Q: What does PET-OMat-S (machine-learned potential) give for the (010) Ga3PAs2 surface in Imm2, No. 44 (17.8 Å thick film)?
A: The surface energy is 0.6 J/m2.

Q: What does r2SCAN meta-GGA give for a neutral Zr vacancy in Li2ZrN2 in P-3m1 (45-atom cell) (remark: doubtful: the moment doesn't fit the electron count, so bands are partly filled on this k-mesh)?
A: The calculated widest gap near the Fermi level is 1.986 eV and the calculated gap between filled and empty levels is 0.000 eV.